When tetragonal Fe6 Mn1 Pd1 Pt2 in No. 99 is calculated with PET-OMat-S (machine-learned potential), the min. optical phonon freq. at Γ (imag. as negative) is 53.34 cm-1.
We ran LDA on tetragonal C2 Zr1 in No. 141 (keeping the ZrO2 lattice) and found that its D(E) averaged from about 0.2 eV below to about 0.2 eV above EF is 0.469 states/eV per atom.
We ran rSCAN on hexagonal C2 Ru1 Ta1 in No. 174 and found that its D(E) averaged from about 0.4 eV below to about 0.4 eV above EF is 0.436 states/eV per atom.
When tetragonal Cl2 Cs1 Rb1 in No. 123 is calculated with PBE+D3(BJ), the K0 is 18 GPa.
When trigonal Ga1 In1 O6 Sc2 in No. 164 is calculated with PW91, the hole conductivity effective mass (directional harmonic mean) is 0.689 mₑ.
When MnFe4 in I4/mmm is calculated with PBE (remark: doubtful), the magnetization M is 1.34 μB/atom.
We ran PBE on Ga2Al3BN6 in Cm and found that its mean atomic volume is 10.2 A^3/atom.
When monoclinic C2 Ge3 Si4 Sn1 in No. 8 (ε_[001] = -2%, uniaxial) is calculated with GFN1-xTB (tight binding), the mean atomic volume is 17.9 A^3/atom.
When InBAsSb in R3m is calculated with MACE-MPA-0 (machine-learned potential), the C44 is 18.61 GPa, the ν (Hill average) is 0.335, the empirical Vickers hardness estimate is 3.145 GPa, the longitudinal sound speed in the polycrystalline material is 3.870 km s⁻¹, the speed of sound (shear waves, polycrystal) is 1.928 km s⁻¹ and the ΘD (elastic) is 223.7 K.
When CuAlCl4 in P-42c (+0.5% uniaxial strain along [001]) is calculated with PBEsol (remark: without LO-TO splitting), the top zone-centre optical mode is 501 cm-1.
When cubic O7 Ta2 Zn2 in No. 227 is calculated with PBE, the K0 is 144 GPa.
When triclinic H3 Na1 O1 Ta1 in No. 2 is calculated with PET-OMat-S (machine-learned potential), the Voigt–Reuss–Hill shear modulus is 27.94 GPa and the modulus of elasticity (Hill average) is 68.37 GPa.